DFT results

## amorphous 1:3:6 indium-gallium-zinc oxide, O atom (bonded to 1 In, 1 Ga and 2 Zn; to 1 In, 1 Ga and 1 Zn without the defect; 3.38 Å from the defect) at interstitial H (charge -1; as H on metal; nearest metals Zn at 1.7 Å, In at 1.9 Å, Zn at 2.8 Å, Zn at 2.9 Å and Zn at 3.2 Å)
LAK on r2SCAN geometries results
remark: such values missed their lab check; a learned potential made the glass; usually not the lowest form at this charge; the sign means little, as η is near 1
quadrupole coupling C_Q of ¹⁷O: -1.87 MHz

## clean ruthenium (0001) versus OH-terminated amorphous HfO$_{2}$ (6.7 OH/nm²), initial uptake of tricarbonyl(trimethylenemethane)ruthenium after the inhibitor bis(dimethylamino)dimethylsilane (100 Pa; a full layer wherever it stays), under 10 Pa of precursor
transition-state theory on rev-vdW-DF2//r2SCAN+rVV10 (no better than guessing on published processes) results
remark: this method missed its lab check on sticking probabilities; first steps on ideal surfaces, not a film's selectivity; one patch of a glass that a learned potential made; this approach missed its lab check on selectivity; uptake on HfO2 may be too high; uptake on Ru(0001) may be too high
log10 of the uptake rate on Ru(0001) over that on HfO2 (150 °C): 12.7
log10 of the uptake rate on Ru(0001) over that on HfO2 (250 °C): 10.1
log10 of the uptake rate on Ru(0001) over that on HfO2 (350 °C): 8.4

## amorphous In-Ga-O with In:Ga = 1:2, O atom (bonded to 3 Ga; 2.78 Å from the defect) at an O vacancy holding one H (charge +1; as H on metal; the missing O was bonded to 2 In and 2 Ga; nearest metals Ga at 1.8 Å, Ga at 2.2 Å, In at 2.3 Å, In at 2.7 Å and Ga at 3.5 Å)
HSE06 on r2SCAN geometries results
remark: such values missed their lab check; a learned potential made the glass; includes a lasting rearrangement of the glass; the sign means little, as η is near 1
quadrupole coupling C_Q of ¹⁷O: 5.56 MHz

## cubic gallium phosphide, point defect Ge$_{\mathrm{P}}$
DD-RSH-CAM results
remark: this method missed its lab check
transition level above valence band (+1/0): 0.20 eV
transition level below conduction band (+1/0): 2.11 eV
transition level above valence band (0/-1): 0.51 eV
transition level below conduction band (0/-1): 1.80 eV
experiment: GaP (F-43m): defect level below the conduction band = 0.204 eV (for Ge, donor), defect level above the valence band = 257 meV (for Ge, acceptor); GaP (zincblende, F-43m): defect level above the valence band = 0.265 eV (for Ge, acceptor, P site)

## gas-phase dissociative ionization e⁻ + Ge(NMe2)3 → Ge(NMe2)2⁺ + NMe2 + 2 e⁻
B2GP-PLYP-D3(BJ)//ωB97X-D3(BJ) results
remark: not checked against measurements
thermochemical threshold energy at 0 K: 8.40 eV

## a free-standing (110) film of 8 cation layers cut from monoclinic (P21/c) HfO2, with 1 × (O replaced by 2 Cl) on each face per 38 Å² cell
one-shot HSE06 on r2SCAN+rVV10 orbitals and geometries results
remark: not checked against measurements; the k-mesh can miss a band edge
ionisation energy (mean of both faces): 9.08 eV
electron affinity (mean of both faces): 3.73 eV
calculated band gap (counting any surface states): 5.35 eV

## one CO molecule on free-standing pristine hexagonal bilayer SiO2
transition-state theory on r2SCAN+rVV10 results
remark: not checked against measurements; rough, by a factor of ten or more; no tunnelling
log10 of the rate of crossing the barrier through the sheet in s⁻¹ (per opening, from the gas at 1 bar, 25 °C): -7.0
log10 of the prefactor for crossing the barrier through the sheet in s⁻¹ (per opening, from the gas at 1 bar, 25 °C): 3.8
log10 of the rate of crossing the barrier through the sheet in s⁻¹ (per opening, from the gas at 1 bar, 400 °C): -0.4
log10 of the prefactor for crossing the barrier through the sheet in s⁻¹ (per opening, from the gas at 1 bar, 400 °C): 4.4

## gas-phase dissociative electron attachment e⁻ + ZnEt(OEt) → ZnEt + OEt⁻
CCSD(T)//ωB97X-D3(BJ) results
remark: not checked against measurements
thermochemical threshold energy at 0 K: 2.21 eV